First-principles data

Compound & Symmetry & System & Functional & Remark & Result \\
\hline
Cd2PdSr & Cmcm & geometry optimized at the r²SCAN level, axis convention a < c < b & LAK & - & Sharvin conductance per unit area through the (001) plane 0.574 ×10¹⁵ S/m²; Sharvin conductance per unit area through the (100) plane 0.487 ×10¹⁵ S/m²; Sharvin conductance per unit area through the (010) plane 0.325 ×10¹⁵ S/m²; Sharvin conductance per unit area through the (110) plane 0.488 ×10¹⁵ S/m²; Sharvin conductance per unit area through the (101) plane 0.528 ×10¹⁵ S/m²; Sharvin conductance per unit area through the (011) plane 0.513 ×10¹⁵ S/m² \\
Zn3Y & Pnma & r2SCAN-relaxed structure, b < a < c & PBEsol & - & Sharvin conductance per unit area through the (001) plane 0.335 ×10¹⁵ S/m²; Sharvin conductance per unit area through the (100) plane 0.417 ×10¹⁵ S/m²; Sharvin conductance per unit area through the (010) plane 0.487 ×10¹⁵ S/m²; Sharvin conductance per unit area through the (110) plane 0.468 ×10¹⁵ S/m²; Sharvin conductance per unit area through the (101) plane 0.428 ×10¹⁵ S/m²; Sharvin conductance per unit area through the (011) plane 0.474 ×10¹⁵ S/m² \\
3R-Ta2CS2 & - & cell and coordinates from the r²SCAN meta-GGA & LAK & without dispersion, so weakly bound layers or chains may lie too far apart & Sharvin conductance per unit area through the (0001) plane 0.0865 ×10¹⁵ S/m²; Sharvin conductance per unit area through the (10-10) plane 0.484 ×10¹⁵ S/m²; Sharvin conductance per unit area through the (11-20) plane 0.486 ×10¹⁵ S/m²; Sharvin conductance per unit area through the (10-11) plane 0.482 ×10¹⁵ S/m² \\
SnIrHf & P-62m & cell and coordinates from the r²SCAN meta-GGA & HSE06 & - & Sharvin conductance per unit area through the (0001) plane 0.387 ×10¹⁵ S/m²; Sharvin conductance per unit area through the (10-10) plane 0.0447 ×10¹⁵ S/m²; Sharvin conductance per unit area through the (11-20) plane 0.0447 ×10¹⁵ S/m²; Sharvin conductance per unit area through the (10-11) plane 0.335 ×10¹⁵ S/m² \\
Ta & Im-3m & r2SCAN structure & LAK & - & Sharvin conductance per unit area through the (001) plane 1.69 ×10¹⁵ S/m²; Sharvin conductance per unit area through the (110) plane 1.63 ×10¹⁵ S/m²; Sharvin conductance per unit area through the (111) plane 1.63 ×10¹⁵ S/m² \\
Pd2Y3Si3 & Cmcm & crystal structure from r²SCAN, cell edges a, b, c in order of increasing length & r²SCAN + SOC & - & Sharvin conductance per unit area through the (111) plane 0.261 ×10¹⁵ S/m² \\
SrAg2 & Imma & r2SCAN structure, axes a < b < c & r²SCAN + SOC & - & Sharvin conductance per unit area through the (111) plane 0.423 ×10¹⁵ S/m² \\
Au3Cd5 & I4/mcm & r2SCAN structure & LAK & - & Sharvin conductance per unit area through the (001) plane 0.354 ×10¹⁵ S/m²; Sharvin conductance per unit area through the (100) plane 0.333 ×10¹⁵ S/m²; Sharvin conductance per unit area through the (110) plane 0.308 ×10¹⁵ S/m²; Sharvin conductance per unit area through the (101) plane 0.340 ×10¹⁵ S/m²; Sharvin conductance per unit area through the (111) plane 0.341 ×10¹⁵ S/m² \\
Os2SrP2 & I4/mmm & cell and coordinates from the r²SCAN meta-GGA & LAK & - & Sharvin conductance per unit area through the (001) plane 0.272 ×10¹⁵ S/m²; Sharvin conductance per unit area through the (100) plane 0.412 ×10¹⁵ S/m²; Sharvin conductance per unit area through the (110) plane 0.395 ×10¹⁵ S/m²; Sharvin conductance per unit area through the (101) plane 0.403 ×10¹⁵ S/m²; Sharvin conductance per unit area through the (111) plane 0.389 ×10¹⁵ S/m² \\
Ta5B6 & Cmmm & r2SCAN structure, axes a < c < b & r2SCAN & - & Sharvin conductance per unit area through the (111) plane 0.575 ×10¹⁵ S/m² \\
CoLaSi3 & I4mm & cell and coordinates from the r²SCAN meta-GGA & HSE06 & - & Sharvin conductance per unit area through the (001) plane 0.362 ×10¹⁵ S/m²; Sharvin conductance per unit area through the (100) plane 0.434 ×10¹⁵ S/m²; Sharvin conductance per unit area through the (110) plane 0.447 ×10¹⁵ S/m²; Sharvin conductance per unit area through the (101) plane 0.434 ×10¹⁵ S/m²; Sharvin conductance per unit area through the (111) plane 0.443 ×10¹⁵ S/m² \\
Rh7Mg4P6 & Im-3m & cell and coordinates from the r²SCAN meta-GGA & LAK & - & Sharvin conductance per unit area through the (001) plane 0.224 ×10¹⁵ S/m²; Sharvin conductance per unit area through the (110) plane 0.241 ×10¹⁵ S/m²; Sharvin conductance per unit area through the (111) plane 0.253 ×10¹⁵ S/m² \\
CuBe & Pm-3m & - & LAK & not checked against measurements & Sharvin conductance per unit area through the (001) plane 1.14 ×10¹⁵ S/m²; Sharvin conductance per unit area through the (110) plane 1.16 ×10¹⁵ S/m²; Sharvin conductance per unit area through the (111) plane 1.22 ×10¹⁵ S/m²; direction-averaged specific Sharvin conductance 1.18 ×10¹⁵ S/m² \\
Heusler AlScPd2 & - & - & PBEsol & not checked against measurements; the lattice has imaginary phonons at 295 K in one or more functionals & Sharvin conductance per unit area through the (001) plane 0.673 ×10¹⁵ S/m²; Sharvin conductance per unit area through the (110) plane 0.785 ×10¹⁵ S/m²; Sharvin conductance per unit area through the (111) plane 0.857 ×10¹⁵ S/m²; direction-averaged specific Sharvin conductance 0.780 ×10¹⁵ S/m² \\
D022 Ni3V & I4/mmm & - & RPBE & not checked against measurements & Sharvin conductance per unit area through the (001) plane 0.612 ×10¹⁵ S/m²; Sharvin conductance per unit area through the (100) plane 0.588 ×10¹⁵ S/m²; Sharvin conductance per unit area through the (110) plane 0.626 ×10¹⁵ S/m²; Sharvin conductance per unit area through the (101) plane 0.589 ×10¹⁵ S/m²; Sharvin conductance per unit area through the (111) plane 0.625 ×10¹⁵ S/m²; direction-averaged specific Sharvin conductance 0.612 ×10¹⁵ S/m² \\
MnP-type IrSi & Pnma & r2SCAN-relaxed structure, b < a < c & PBEsol & the lattice has imaginary phonons at 295 K in one or more functionals & Sharvin conductance per unit area through the (111) plane 0.586 ×10¹⁵ S/m² \\
Ni12Lu2P7 & P-6 & cell and coordinates from the r²SCAN meta-GGA & PBEsol & - & Sharvin conductance per unit area through the (0001) plane 0.413 ×10¹⁵ S/m²; Sharvin conductance per unit area through the (10-10) plane 0.162 ×10¹⁵ S/m²; Sharvin conductance per unit area through the (11-20) plane 0.163 ×10¹⁵ S/m²; Sharvin conductance per unit area through the (10-11) plane 0.381 ×10¹⁵ S/m² \\
Zn12Y & I4/mmm & cell and coordinates from the r²SCAN meta-GGA & PBEsol & - & Sharvin conductance per unit area through the (001) plane 0.586 ×10¹⁵ S/m²; Sharvin conductance per unit area through the (100) plane 0.391 ×10¹⁵ S/m²; Sharvin conductance per unit area through the (110) plane 0.410 ×10¹⁵ S/m²; Sharvin conductance per unit area through the (101) plane 0.545 ×10¹⁵ S/m²; Sharvin conductance per unit area through the (111) plane 0.520 ×10¹⁵ S/m² \\
MgZn2-type Ag2K & - & cell and coordinates from the r²SCAN meta-GGA & HSE06 & - & Sharvin conductance per unit area through the (0001) plane 0.305 ×10¹⁵ S/m²; Sharvin conductance per unit area through the (10-10) plane 0.346 ×10¹⁵ S/m²; Sharvin conductance per unit area through the (11-20) plane 0.356 ×10¹⁵ S/m²; Sharvin conductance per unit area through the (10-11) plane 0.384 ×10¹⁵ S/m² \\
yuanjiangite (SnAu) & - & cell and coordinates from the r²SCAN meta-GGA & HSE06 & - & Sharvin conductance per unit area through the (0001) plane 0.678 ×10¹⁵ S/m²; Sharvin conductance per unit area through the (10-10) plane 0.706 ×10¹⁵ S/m²; Sharvin conductance per unit area through the (11-20) plane 0.720 ×10¹⁵ S/m²; Sharvin conductance per unit area through the (10-11) plane 0.679 ×10¹⁵ S/m² \\
Heusler SnNi2Lu & - & cell and coordinates from the r²SCAN meta-GGA & r²SCAN + SOC & - & Sharvin conductance per unit area through the (001) plane 0.526 ×10¹⁵ S/m²; Sharvin conductance per unit area through the (110) plane 0.579 ×10¹⁵ S/m²; Sharvin conductance per unit area through the (111) plane 0.602 ×10¹⁵ S/m² \\
CoYC2 & Amm2 & crystal structure from r²SCAN, cell edges a, b, c in order of increasing length & HSE06 & - & Sharvin conductance per unit area through the (001) plane 0.147 ×10¹⁵ S/m²; Sharvin conductance per unit area through the (100) plane 0.189 ×10¹⁵ S/m²; Sharvin conductance per unit area through the (010) plane 0.170 ×10¹⁵ S/m²; Sharvin conductance per unit area through the (110) plane 0.181 ×10¹⁵ S/m²; Sharvin conductance per unit area through the (101) plane 0.184 ×10¹⁵ S/m²; Sharvin conductance per unit area through the (011) plane 0.168 ×10¹⁵ S/m² \\
Ni2BaGe2 & I4/mmm & cell and coordinates from the r²SCAN meta-GGA & PBEsol & - & Sharvin conductance per unit area through the (001) plane 0.286 ×10¹⁵ S/m²; Sharvin conductance per unit area through the (100) plane 0.660 ×10¹⁵ S/m²; Sharvin conductance per unit area through the (110) plane 0.619 ×10¹⁵ S/m²; Sharvin conductance per unit area through the (101) plane 0.657 ×10¹⁵ S/m²; Sharvin conductance per unit area through the (111) plane 0.621 ×10¹⁵ S/m² \\
Heusler InAg2Li & - & - & HSE06 & not checked against measurements & Sharvin conductance per unit area through the (001) plane 0.803 ×10¹⁵ S/m²; Sharvin conductance per unit area through the (110) plane 0.774 ×10¹⁵ S/m²; Sharvin conductance per unit area through the (111) plane 0.801 ×10¹⁵ S/m²; direction-averaged specific Sharvin conductance 0.791 ×10¹⁵ S/m² \\